ordered Sc0.75In0.25N (space group C2/m, No. 12), ordered, space group C2/m, 38% unlike pairs by PBE -> calculated band gap 0.88 eV
GaB5P3As3 (space group P3m1, No. 156), uniaxial [0001] strain of +1.5% by PBEsol -> calculated band gap 0.00 eV